Simulation summary

rev-vdW-DF2 run on the reaction N2H4* → 2 NH2* on Mo(110) precovered with 7.1 F per nm², 1.12 nm² cell (remark: the layer rearranges into a higher form than its reference, and a lower one may exist) finished: N-N distance in the transition state (breaking bond) = 1.83 Å, magnitude of the transition state's imaginary frequency (rigid slab) = 509 cm-1, net Bader charge on the adsorbate in the transition state = -0.13 e, zero-point correction to the forward barrier = -0.13 eV
rev-vdW-DF2 run on elementary step NHN* + * → NH* + N* on Rh(211) finished: N-N distance in the transition state (breaking bond) = 1.88 Å, magnitude of the transition state's imaginary frequency (rigid slab) = 414 cm-1, net Bader charge on the adsorbate in the transition state = -0.93 e, zero-point correction to the forward barrier = -0.06 eV